{"formula": "lone molybdenum atom on a free-standing one-layer 1T-TiS2 membrane with two S vacancies, one in each face and as near each other as possible", "xc": "rev-vdW-DF2 on r²SCAN+rVV10 geometries", "remark": "the same calculation in r2SCAN+rVV10 missed its lab check; the empty opening is metastable; a lower state that displaces an atom of the sheet isn't counted", "E_b at the lowest-energy site, relative to the free atom (positive = bound) [eV]": 4.99, "energy at the global minimum site vs. adatom on the pristine sheet [eV]": 0.01}